Simulation summary

| formula | space group | functional | lightness (L*) | colour parameter a* | yellowness (b*) | chroma C* |
|---|---|---|---|---|---|---|
| tetragonal YMg3Au4 | No. 123 | r²SCAN | 91 | -1 | 7 | 7 |
| rhombohedral Sc4Rh2Au | No. 166 | r²SCAN | 75 | -1 | 16 | 16 |
| tetragonal Lu5Ga3O | No. 140 | r²SCAN | 80 | -2 | 11 | 12 |
| tetragonal Sr2TiRh4As3 | No. 115 | r²SCAN | 75 | -1 | 2 | 3 |
| monoclinic V3Mo3Ru | No. 11 | r²SCAN | 82 | 1 | 2 | 2 |
| tetragonal Y2IrAu3Al4 | No. 115 | r²SCAN | 76 | 4 | 6 | 7 |
| tetragonal MoFeRh2 | No. 139 | r²SCAN | 83 | 1 | -2 | 2 |
| rhombohedral Ti2Mn3Co | No. 166 | r²SCAN | 79 | 1 | 3 | 3 |
| orthorhombic LaAgIn6 | No. 65 | r²SCAN | 90 | -1 | 2 | 2 |
| tetragonal Ca4ZnAl | No. 123 | r²SCAN | 86 | -4 | 20 | 20 |
| TaNiZn | P-62m | r²SCAN | 79 | 1 | 0.00 | 1 |
| cubic Laves phase PrMg2 | - | r²SCAN | 78 | 0.00 | -2 | 2 |
| triclinic Ag3Ga4 | No. 2 | r²SCAN | 90 | 1 | 0.00 | 1 |
| orthorhombic Cu5Au6As | No. 71 | r²SCAN | 84 | 0.00 | 7 | 7 |
| tetragonal La4Pt2Au | No. 141 | r²SCAN | 81 | -2 | 17 | 18 |
| LaCu3Zn2 | Cmmm | r²SCAN | 82 | 6 | 11 | 12 |